Calculated properties

rev-vdW-DF2 gives atomic N on CH-precovered Ir(111) (5.8 CH/nm²) (lateral cell area: 1.03 nm²) a shortest adsorbate-to-substrate N–Ir bond distance of 1.95 Å.